Computed values

Ge1 O4 Si1 (space group P2$_{1}$) / HSE06@PBE / calculated smallest direct gap: 6.404 eV
MnFeCoGe (space group F-43m) / GGA-PBEsol / formation energy: -0.20 eV/atom